Task: estimate the r2SCAN+rVV10 result for the reaction [C4H10O2Si]H* + MoCl5 → [C4H10O2Si]MoCl4* + HCl at a full inhibitor layer of butyltrihydroxysilane (bound by Si(nBu)(OH)3 + H* → SiC4H11O2* + H2O; 2.8 per nm²) on a-SiO2 (4.1 OH/nm²) (simulation cell cross-section 1.45 nm²) (remark: not checked against measurements; an unconfirmed saddle; one patch of a glass that a learned potential made; the slab has a lower form).
Answer: saddle-point energy relative to the isolated reactants -0.11 eV and activation barrier relative to the adsorbed state 0.98 eV

Task: estimate the rev-vdW-DF2 result for Al(CH3) adsorbed on the Mo (111) facet.
Answer: minimum bond length from adsorbed-species aluminum to surface molybdenum 2.62 angstrom, minimum bond length from adsorbed-species carbon to surface molybdenum 2.28 angstrom, Al–C bond distance in the adsorbate 2.21 angstrom and C–H bond distance in the adsorbate 1.11 angstrom

Task: estimate the PBEsol on r2SCAN+rVV10 geometries result for a T-phase (P42/nmc) ZrO2 (112) film with 8 layers of metal ions and vacuum on both sides (orientation given for a 3.6 × 3.6 × 5.2 Å bulk cell, each surface carrying 4 adsorbed H2O per 37 Å²) (remark: not checked against measurements; it may have no barrier to the lower form; only metastable).
Answer: total energy referenced to the bulk monoclinic (P21/c) crystal and isolated H2O molecules at T = 0 K -107.6 meV per cation

Q: What does LAK on r2SCAN geometries give for a Ga atom (neighbours O at 1.76, 1.83, 1.86 and 1.90 Å; nearest metal Ga at 2.71 Å; 3.0 Å from the defect) at an O vacancy (charge +2; the missing O was bonded to 3 Ga; nearest metals Ga at 2.1 Å, Ga at 2.4 Å, Ga at 3.0 Å, Ga at 3.2 Å and Ga at 3.5 Å) in amorphous Ga2O3 (a-Ga2O3) (remark: such values missed their lab check; a learned potential made the glass; the structure isn't a minimum in HSE06; includes a lasting rearrangement of the glass)?
A: The ⁷¹Ga quadrupole coupling constant (C_Q) is -24.9 MHz and the asymmetry parameter η of the electric field gradient tensor is 0.28.

Q: What does HSE06-D3//r2SCAN+rVV10 give for WCl5 on clean monoclinic HfO2(-111) (molecular adsorption, coverage 0.76 nm⁻²) (remark: not checked against measurements)?
A: The Ead (negative values indicate attraction to the surface) is -3.99 eV.

Task: estimate the r2SCAN+rVV10 result for Ruddlesden-Popper Sr2TiO4 with 2 Sr replaced by Ca per 4 formula units (lowest arrangement found, stress-free, space group Cm, the ideal Ruddlesden-Popper cell's axes a ≤ b) (remark: this method missed its lab check; its symmetry isn't settled).
Answer: soft-mode frequency along the a axis 140 1/cm, frequency of the b-polarised soft phonon 27 1/cm, soft phonon frequency for polarization along c 233 1/cm, relative weight of the soft mode in the phonon part of the permittivity (E ∥ a) 0.36, soft-mode fraction of the ionic dielectric constant along b 0.26 and soft-mode fraction of the ionic dielectric constant along c 0.12

Task: estimate the scalar-relativistic r2SCAN result for a two-atom system of uncharged Ti and Sr in free space (unrestricted formalism, lowest electronic state obtained).
Answer: S² expectation value at an internuclear distance of 2 Å 6.08, S² expectation value at an internuclear distance of 2.2 Å 6.21, S² expectation value at an internuclear distance of 2.4 Å 6.34 and S² expectation value at an internuclear distance of 2.6 Å 6.43

Task: estimate the RPBE ΔSCF on r2SCAN+rVV10 geometries result for a C atom (in C3H9Si; bonded to 3 H and Si; one of 2 alike) of reacted SiHMe3 (split into C3H9Si (on Si and Ti) and H (on Si and Ti)) on bare C54-TiSi2(001) (coverage 0.64 per nm²) (remark: not checked against measurements; the thin slab distorts; the surface is metastable, as it has a lower form; other products may be lower).
Answer: core-level C 1s binding-energy shift (relative to C bonded to 3 H and Si in gaseous SiHMe3, after adding the adsorbate-free surface's work function) -1.78 eV

Task: estimate the r2SCAN with semicore states result for an In atom (bonded to 5 O at 2.05 to 2.42 Å) in amorphous InGaZnO4 (defect-free, quenched sample 6) (remark: such values missed their lab check, which had only other elements; a learned potential made the glass).
Answer: ¹¹⁵In quadrupolar coupling constant C_Q 237 MHz

Task: estimate the RPBE//r2SCAN+rVV10 result for the removal of one surface atom as GaF(g) on initially clean GaAs(110) with 4.4 adsorbed HF molecules per nm² (1.35 nm^2 surface supercell) (remark: not checked against measurements; an upper bound).
Answer: lowest-energy removal cost among the sites examined, any ligands taken off the surface 2.47 eV

Task: estimate the BEEF-vdW on rescaled rev-vdW-DF2 geometries result for a single Ru-for-Ir substitution in the uppermost atomic plane of Ir(100) (remark: the same calculation in rev-vdW-DF2 missed its lab check on pure metals; the real surface reconstructs, unlike this one).
Answer: E_sub (Ru replacing Ir, solid Ru and Ir as references) 0.11 eV and ΔE_seg (this site minus the equivalent site at 3.8 Å depth) 0.22 eV

Q: What does r2SCAN+rVV10 give for one CH4 molecule in carbon-doped oxide (SiCOH) with one CH3 per Si (amorphous Si22C22O33H66 model) (single-cell bottleneck, center-to-nearest-atom distance 1.76 Å in the pristine glass, closest gas–glass approach 2.08 Å between H and H) (remark: not checked against measurements; the glass is a bond-switching model; the gas only turns or shifts at the saddle; a lower path may be missing; the top is approximate, as no saddle converged)?
A: The permeation energy barrier ΔE_perm (top of the easiest pathway through the glass, with the free gas as zero) is 0.52 eV, the percolation barrier for diffusion through the glass, measured from the deepest site is 0.76 eV and the ZPE correction to the activation energy of permeation is 0.08 eV.